DFT results

| Compound | Space group | Case | Method | Remark | ¹³C hyperfine tensor eigenvalue with the smallest absolute value [MHz] | Principal ¹³C hyperfine coupling constant of intermediate magnitude [MHz] | Principal ¹³C hyperfine coupling constant of largest magnitude [MHz] | Core contribution to A_iso(¹³C) [MHz] |
|---|---|---|---|---|---|---|---|---|
| 4H-SiC | P6₃mc | complex formed by a Si-on-C antisite defect and Si-site As, 4H polytype, charge 0, spin 1/2, on the hexagonal site of C and the quasi-cubic site of Si, about Cs symmetry, nucleus: C with 4 Si at 1.88 to 1.89 Å, 5.25 Å from the atom with the most spin | HSE06 hybrid DFT | this charge is never the stable one | 10.5 | 10.5 | 11.0 | 0.26 |